At the transition-state theory on RPBE with r²SCAN+rVV10's prefactor level, a lone Mn adatom at a step of Ir(100) whose edge runs along a close-packed row (remark: the same calculation in r2SCAN+rVV10 missed its lab check on barriers) shows a rate per path of hopping along the step's foot (25 °C) of 3700 s⁻¹, a rate per path of hopping along the step's foot (100 °C) of 250000 s⁻¹, a rate per path of hopping along the step's foot (250 °C) of 3e+07 s⁻¹ and a rate per path of hopping along the step's foot (400 °C) of 4.2e+08 s⁻¹.

At the transition-state theory on RPBE with r²SCAN+rVV10's prefactor level, a lone Co adatom at a step of Ag(100) whose edge runs along a close-packed row (remark: the same calculation in r2SCAN+rVV10 missed its lab check on barriers) shows a rate per path of hopping along the step's foot (25 °C) of 2.4e+06 s⁻¹, a rate per path of hopping along the step's foot (100 °C) of 4.3e+07 s⁻¹, a rate per path of hopping along the step's foot (250 °C) of 1.1e+09 s⁻¹ and a rate per path of hopping along the step's foot (400 °C) of 7e+09 s⁻¹.

At the transition-state theory on r²SCAN+rVV10 level, a single Ag adatom at an A step (with a square microfacet) of Zn(0001) (remark: this method missed its lab check on barriers) shows a rate per path of hopping along the step's foot (25 °C) of 7.2e+07 s⁻¹, a rate per path of hopping along the step's foot (100 °C) of 5.7e+08 s⁻¹, a rate per path of hopping along the step's foot (250 °C) of 6.1e+09 s⁻¹ and a rate per path of hopping along the step's foot (400 °C) of 2.2e+10 s⁻¹.

At the transition-state theory on PBEsol level, an isolated Ti adatom at the A-type step (square microfacet) of Zr(0001) (remark: the same calculation in r2SCAN+rVV10 missed its lab check on barriers; functionals disagree on its spin) shows a rate per path of hopping along the step's foot (25 °C) of 720000 s⁻¹, a rate per path of hopping along the step's foot (100 °C) of 1.7e+07 s⁻¹, a rate per path of hopping along the step's foot (250 °C) of 5.9e+08 s⁻¹ and a rate per path of hopping along the step's foot (400 °C) of 4.3e+09 s⁻¹.

According to transition-state theory on RPBE with PBEsol's prefactor, an individual Zr adatom at the Hf(0001) B-step with triangular microfacets (remark: the same calculation in r2SCAN+rVV10 missed its lab check on barriers) has a rate per path of hopping along the step's foot (25 °C) of 5.9e+10 s⁻¹.

According to transition-state theory on PBEsol with r²SCAN+rVV10's prefactor, a single Nb adatom at a close-packed step of W(110) (remark: the same calculation in r2SCAN+rVV10 missed its lab check on barriers) has a rate per path of hopping along the step's foot (25 °C) of 2.9 s⁻¹, a rate per path of hopping along the step's foot (100 °C) of 730 s⁻¹, a rate per path of hopping along the step's foot (250 °C) of 410000 s⁻¹ and a rate per path of hopping along the step's foot (400 °C) of 1.4e+07 s⁻¹.

At the transition-state theory on RPBE with PBEsol's prefactor level, a lone Ti adatom at a step of Nb(110) whose edge runs along a close-packed row (remark: the same calculation in r2SCAN+rVV10 missed its lab check on barriers; functionals disagree on its spin; the slab's magnetism may be an artefact) shows a rate per path of hopping along the step's foot (25 °C) of 2.9e+07 s⁻¹, a rate per path of hopping along the step's foot (100 °C) of 3e+08 s⁻¹, a rate per path of hopping along the step's foot (250 °C) of 4.1e+09 s⁻¹ and a rate per path of hopping along the step's foot (400 °C) of 1.8e+10 s⁻¹.

At the transition-state theory on RPBE with r²SCAN+rVV10's prefactor level, a single Rh adatom at a close-packed step of Pt(100) (remark: the same calculation in r2SCAN+rVV10 missed its lab check on barriers; functionals disagree on its spin) shows a rate per path of hopping along the step's foot (25 °C) of 7.8 s⁻¹, a rate per path of hopping along the step's foot (100 °C) of 1800 s⁻¹, a rate per path of hopping along the step's foot (250 °C) of 870000 s⁻¹ and a rate per path of hopping along the step's foot (400 °C) of 2.7e+07 s⁻¹.

According to transition-state theory on RPBE, a lone Mn adatom at a step of Ni(100) whose edge runs along a close-packed row (remark: the same calculation in r2SCAN+rVV10 missed its lab check on barriers) has a rate per path of hopping along the step's foot (25 °C) of 3.5e+07 s⁻¹, a rate per path of hopping along the step's foot (100 °C) of 3.5e+08 s⁻¹, a rate per path of hopping along the step's foot (250 °C) of 4.7e+09 s⁻¹ and a rate per path of hopping along the step's foot (400 °C) of 2e+10 s⁻¹.

At the transition-state theory on PBEsol with r²SCAN+rVV10's prefactor level, a single Mg adatom at a B-type step on Mg(0001) (remark: the same calculation in r2SCAN+rVV10 missed its lab check on barriers; only a scale, as the barrier is under 3 kT) shows a rate per path of hopping along the step's foot (400 °C) of 2.1e+11 s⁻¹.